Computed values

Q: What does HSE06+D3(BJ) give for a freestanding sheet of UB₂O₆ (C2/c, monoclinic) (N = 2 layers)?
A: The ionization energy is 9.28 eV.

Q: What does HISS give for the (101) surface of BaMg2Bi2 (I4/mmm) (4.4 Å film)?
A: The ionization energy is 4.27 eV.

Q: What does r²SCAN give for the (110) surface of MgCu2SiS2Se2 (Fmm2) (11.0 Å film)?
A: The ionization energy is 5.59 eV.

Q: What does r2SCAN+D3(BJ) give for α-V₂O₅ (100) (Pmmn, orthorhombic) (d_slab = 7.1 Å)?
A: The ionization energy is 7.92 eV.

Task: estimate the N12 result for Na₂TiTeO₆ (11-20) (R-3, rhombohedral) (d_slab = 5.4 Å).
Answer: ionization energy 5.82 eV

Q: What does HSE give for a (11-20) slab of Rb₂LiRhBr₆ (rubidium lithium rhodium bromide) (P-3m1, trigonal) (d_slab = 10.9 Å)?
A: The ionization energy is 6.80 eV.

Q: What does LDA give for a (11-20) slab of RbScS₂ (rubidium scandium sulfide) (R-3m, rhombohedral) (d_slab = 9.5 Å)?
A: The ionization energy is 4.47 eV.

Q: What does LAK give for a sheet of Sn3S4Se2 (R3) (3 layers) (remark: doubtful)?
A: The ionization energy is 6.28 eV.

Task: estimate the GGA-PBEsol result for a (110) film of Yb2Si2O7 (about 11 Å thick, with Se for the outermost O) (remark: 4f levels left out).
Answer: ionization energy 6.55 eV

Q: What does r²SCAN give for the (11-20) surface of CsCaSbCl6 (P312) (10.5 Å film)?
A: The ionization energy is 6.96 eV.

Q: What does r²SCAN give for a (100) slab of MgAg₂TiSe₄ (magnesium silver titanium selenide) (I-4, tetragonal) (d_slab = 8.9 Å)?
A: The ionization energy is 6.20 eV.

Q: What does HISS give for a (100) slab of BiInSe₃ (bismuth indium selenide) (Pnma, orthorhombic) (d_slab = 4.9 Å)?
A: The ionization energy is 6.21 eV.

Task: estimate the GGA-PBEsol result for Rb₅H₃Cl₂ (010) (C2/m, monoclinic) (d_slab = 8.7 Å) (remark: doubtful: the cells may differ in a second way, such as a distortion that only some of them made, so their differences needn't come from the stated change).
Answer: ionization energy 3.55 eV

Task: estimate the LDA result for the (010) surface of Ga3NP2 (Imm2) (10.9 Å film).
Answer: ionization energy 5.30 eV

Task: estimate the r²SCAN result for a (010) slab of Sc₂Te₃ (scandium telluride) (C2/c, monoclinic) (d_slab = 18.3 Å).
Answer: ionization energy 5.10 eV

Task: estimate the mBEEF result for a (11-20) slab of LaScO₃ (lanthanum scandium oxide) (P-6m2, hexagonal) (d_slab = 17.8 Å).
Answer: ionization energy 5.31 eV